DFT results

the reaction Hf(HBr)(NH)Br2* → Hf(NH)Br2* + HBr* on Hf/N-terminated HfN(100) | harmonic transition-state theory on optB88-vdW//rev-vdW-DF2 (remark: the same calculation in rev-vdW-DF2 missed its lab check on barriers; freeing the products takes more than this barrier; a reactant or product has no intact minimum; further bonds break past the saddle) | log10 of the forward rate constant in s⁻¹ (200 °C): 11.4 | log10 of the forward rate constant in s⁻¹ (300 °C): 11.6 | log10 of the forward rate constant in s⁻¹ (400 °C): 11.7
BBr₃⁻ formation from gaseous BBr₃(CO) by electron-induced dipolar dissociation with loss of CO⁺ | B2GP-PLYP-D3(BJ)//ωB97X-D3(BJ) (remark: not checked against measurements) | thermochemical threshold energy at 0 K: 13.24 eV
CH₂-bridged OSG (SiCOH) with CH₂ at 25% of the bridging sites (modeled as Si₃₂C₁₆O₄₈H₃₂), one H2O molecule | r²SCAN+rVV10 (remark: not checked against measurements; the glass is a bond-switching model) | solution energy at the lowest site (from the free gas, negative if bound, median over 5 cells): -0.57 eV | solution energy at the lowest site with zero-point energy (from the free gas, negative if bound, median over 5 cells): -0.48 eV
conversion of adsorbed cyclopentadiene to surface-bound cyclopentadienyl and atomic hydrogen on the Al/Sc-terminated (111) face of Al₃Sc | r²SCAN+rVV10//rev-vdW-DF2 (remark: not checked against measurements) | reaction energy (each species adsorbed separately): -0.86 eV